| crystal | case | functional | remark | σ_peak (O K-edge absorption, 1st of 2 peaks) [Mb] | cross section at the 2nd of 2 maxima in the O K-edge NEXAFS [Mb] |
|---|---|---|---|---|---|
| amorphous InGaZnO4 | O atom (of a hydroxyl; neighbours Ga at 1.90 Å (which has 4 O), In at 2.29 Å (5 O); H at 0.985 Å; 0.98 Å from the defect) at interstitial H (charge +1; as a hydroxyl; nearest metals Ga at 2.4 Å, Zn at 2.5 Å, In at 2.7 Å, Ga at 2.8 Å and In at 3.1 Å), 1 eV broadening, energy scale calibrated to ZnO's measured peak | LAK with a full core hole on r2SCAN geometries | not checked against measurements; a learned potential made the glass | 0.73 | 1.44 |